First-principles data

r2SCAN with HSE06 band edges predicts that the point defect S_{P} in cubic aluminum monophosphide (remark: a further charge may be stable; this method missed its lab check) has a highest stable defect charge state of 1 e and a lowest stable charge state of 0.00 e.
r2SCAN with HSE06 band edges predicts that Re on Zr's site in ZrO2 (space group P42/nmc) has a highest stable defect charge state of 3 e and a lowest stable charge state of -1 e.
r2SCAN with HSE06 band edges gives the point defect As_{Si} in hafnon (hafnium(IV) silicate) (remark: a further charge may be stable; this method missed its lab check) a highest stable defect charge state of 1 e and a lowest stable charge state of -1 e.
DD-RSH-CAM gives the point defect Au_{i} in 2H-tungsten(IV) selenide (remark: a lower state may be missing; this method missed its lab check) a highest stable defect charge state of 1 e and a lowest stable charge state of -1 e.